Computed values

Calculations on As substituting for Se (site 3 of 3) in In3GaTeSe3 (P3m1) (16.7% As) with DFT-LDA yield a calculated gap between filled and empty levels of 0.000 eV.

With PBEsol+D3(BJ), we obtain for a bismuth substitutional on selenium (BiSe) (site 3 of 3) in ordered SnS1.25Se0.75 (Pm, No. 6) (1/6 substitution) a calculated gap between filled and empty levels of 0.000 eV.

With GGA-PBE, we obtain for half-Heusler GdPtBi a calculated gap between filled and empty levels of 0.000 eV.

With GGA-PBE, we obtain for a zirconium substitutional on tin (ZrSn) in HfSnS2Se2 (P3m1, No. 156) (1/4 substitution) a calculated gap between filled and empty levels of 0.115 eV.

Calculations on a neutral Ge interstitial in Sn2Si3Ge5 (C2) (30-atom cell) with HSE (remark: doubtful: the step to a band edge, which was taken from another method's bands, may not hold here) yield a calculated gap between filled and empty levels of 0.000 eV.

With GGA-PBEsol, we obtain for a neutral Sb-on-Bi antisite in In2SbBi (R3m) (under +0.8% of biaxial strain in the (0001) plane ({111} on the underlying cubic axes), 28-atom cell) a calculated gap between filled and empty levels of 0.000 eV.

With r²SCAN, we obtain for a bismuth substitutional on silicon (BiSi) in ordered Ge0.875Si0.125 (P3m1, No. 156) (1/4 substitution) a calculated gap between filled and empty levels of 0.000 eV.

Calculations on neutral hydrogen at an interstitial site (H_i) in ZrHfS2Se2 (P-3m1, No. 164) (supercell of 24 atoms) with PBE+D3(BJ) (remark: doubtful: the moment doesn't fit the electron count, so bands are partly filled on this k-mesh) yield a calculated gap between filled and empty levels of 0.000 eV.

With HSEsol, we obtain for a neutral W vacancy (site 1 of 2) in WMoS3Se (P3m1) (36-atom cell) (remark: doubtful: the moment doesn't fit the electron count, so bands are partly filled on this k-mesh) a calculated gap between filled and empty levels of 0.000 eV, a net spin moment of the cell of 0.667 μB and a largest spin moment on one atom of 0.107 μB.

Calculations on ordered GeS0.5Te0.5 (Pm, No. 6) (ε_biaxial = -1%, strain plane (001) in the ordered-cell basis) with r²SCAN yield a calculated gap between filled and empty levels of 0.000 eV.

Calculations on a neutral sulfur vacancy (VS) (site 3 of 3) in ordered MoS1.5Se0.5 (Pmn2_1, No. 31) (supercell of 24 atoms) with PBE+rVV10L yield a calculated gap between filled and empty levels of 0.130 eV.

With HSE06+D3(BJ), we obtain for a neutral gallium vacancy (VGa) (site 2 of 2) in Ga2AlN3 (P6_3mc, No. 186) (supercell of 48 atoms) a calculated gap between filled and empty levels of 1.188 eV, a net spin moment of the cell of 3 μB and a largest spin moment on one atom of 0.583 μB.

Calculations on a manganese substitutional on boron (MnB) in GaBNP (Pmn2_1, No. 31) (1/8 substitution) with GGA-PBEsol yield a calculated gap between filled and empty levels of 0.198 eV.

With GGA-PBEsol, we obtain for neutral sulfur on the molybdenum site (SMo) in a sheet of MoW2S6 (supercell of 36 atoms) a calculated gap between filled and empty levels of 0.495 eV.

Calculations on a nitrogen substitutional on sulfur (NS) (site 3 of 4) in WMoS2Se2 (Pm, No. 6) (25% N-doped) with r²SCAN+rVV10 yield a calculated gap between filled and empty levels of 0.000 eV.

With HSE, we obtain for a bismuth substitutional on tellurium (BiTe) in Cd3ZnSe3Te (P3m1, No. 156) (1/4 substitution) a calculated gap between filled and empty levels of 0.000 eV.